{"compound": "monoclinic NbS8W3", "space_group": "Pm", "method": "r2SCAN+D3(BJ)", "a [angstrom]": 6.347, "b lattice parameter [angstrom]": 3.217, "c [angstrom]": 11.10}
{"compound": "hexagonal RhTa2V3", "space_group": "P6_3/mmc", "method": "DFT-PBEsol", "near-Fermi-level density of states (DOS, window half-width ≈ 0.4 eV) [states/eV per atom]": 0.948}
{"compound": "Al2B5N7", "space_group": "Cm", "system": "neutral Al vacancy, 70-atom cell", "method": "rVV10", "remark": "doubtful: the cell isn't fully relaxed", "calculated widest DOS gap near the Fermi level EF [eV]": 1.502, "calculated energy of the lowest unoccupied state relative to the highest occupied state [eV]": 0.000}
{"compound": "Y6Ru5Ag", "system": "(001) film, about 7 Å thick ({110} on the underlying cubic axes)", "method": "HISS", "calculated bandgap [eV]": 0.00}
{"compound": "(100) tetragonal CoFeSi2Sr surface", "space_group": "I-4m2", "system": "5.9 Å thick", "method": "DFT (LDA)", "net magnetization [Bohr magnetons per atom]": 0.26}
{"compound": "orthorhombic AlAs4Ga5Sb2", "space_group": "Pmm2", "system": "neutral As-site vacancy (V_As) (site 2 of 4), 24-site supercell", "method": "DFT (r2SCAN)", "remark": "doubtful", "net spin magnetic moment per cell [Bohr magnetons]": 0.333, "maximum site-projected spin moment [Bohr magnetons]": 0.042}
{"compound": "cubic AlNY3", "space_group": "Pm-3m", "system": "Co on the Al site (Co_Al), 1 of 7 replaced", "method": "r2SCAN+rVV10", "energy of substitution [eV]": 1.98}
{"compound": "orthorhombic Ba5BiPd2", "space_group": "Fmmm", "method": "r2SCAN+SOC", "near-Fermi-level density of states (DOS, window half-width ≈ 0.4 eV) [states/eV per atom]": 0.806}
{"compound": "tetragonal AgAl3As2Te2", "space_group": "P-4m2", "method": "DFT (r2SCAN)", "hole effective mass (harmonic mean over directions) [m₀]": 0.694}
{"compound": "BaPt4Si4", "system": "(100)-oriented film, thickness: approx. 13 Å, indexing: ordered cell, substitution: Ir for outermost Pt", "method": "DFT (r2SCAN)", "remark": "doubtful", "workfunction [eV]": 4.08}
{"compound": "TiCu2Al4", "space_group": "R3m", "system": "(11-20) surface, 5.6 Å film", "method": "DFT-PBEsol", "workfunction [eV]": 4.06}
{"compound": "K2CdSbH", "space_group": "P21/m", "system": "(010) surface, 7.2 Å film", "method": "hybrid DFT (HSE06)", "E_surf [J/m²]": 0.31}
{"compound": "orthorhombic BrOSc", "space_group": "Pmmn", "system": "isolated sheet, thickness 1 layer", "method": "HSE06+D3(BJ)", "calculated lowest direct bandgap [eV]": 4.981, "hole effective mass (harmonic mean over directions) [m₀]": 1.044}
{"compound": "Ti2TaAl3", "space_group": "Cmmm", "method": "DFT (r2SCAN)", "a [angstrom]": 3.987, "b lattice parameter [angstrom]": 11.93, "c [angstrom]": 4.077}
{"compound": "monoclinic CdPb4Se3Te2", "space_group": "Cm", "method": "DFT-PBEsol", "conduction-band effective mass [m₀]": 0.12}
{"compound": "tetragonal S5Sn4", "space_group": "I4/m", "method": "PET-OMAD-S (machine-learned potential)", "ΔEf [eV per atom]": -0.44}
{"compound": "trigonal MoS4Se2Te2W3", "space_group": "P3m1", "system": "neutral Se on the S site (Se_S) (site 3 of 4), relative to the pure elements, supercell of 48 atoms", "method": "r2SCAN+D3(BJ)", "formation energy E_f [eV]": 0.45}
{"compound": "(100) tetragonal Sc5SiTe4 surface", "space_group": "I4/m", "system": "4.5 Å thick", "method": "r2SCAN+D3(BJ)-ATM", "calculated bandgap [eV]": 0.00}
{"compound": "tetragonal CdF6MgRb2", "space_group": "P4/mmm", "system": "Zn on the Cd site (Zn_Cd), 1 of 4 replaced", "method": "DFT (r2SCAN)", "energy of substitution [eV]": -0.52}
{"compound": "Sc3Ga", "space_group": "Pm-3m", "method": "GAM", "near-Fermi-level density of states (DOS, window half-width ≈ 0.4 eV) [states/eV per atom]": 1.344}
{"compound": "cubic Al4Co8Nb3Ta", "space_group": "Pm-3m", "method": "LAK", "remark": "doubtful: it includes the strain energy of another functional's geometry", "ΔEf [eV per atom]": -0.40}
{"compound": "rock-salt PbSe", "space_group": "Fm-3m", "method": "hybrid DFT (HSE06)", "calculated widest DOS gap near the Fermi level EF [eV]": 0.710, "calculated energy of the lowest unoccupied state relative to the highest occupied state [eV]": 0.710, "observed": "band gap 0.28 eV (direct)"}
{"compound": "(010) monoclinic AlCuSeTe surface", "space_group": "Cc", "system": "12.2 Å thick", "method": "DFT (r2SCAN)", "electron affinity [eV]": 4.13}
{"compound": "Sc4FeCoSi2Ge2", "space_group": "Cm", "method": "HSE12s", "near-Fermi-level density of states (DOS, window half-width ≈ 0.4 eV) [states/eV per atom]": 0.423, "ΔH_mix relative to Sc2FeSiGe (C2/m) and Sc2CoSiGe (C2/m) [meV atom⁻¹]": -3.929}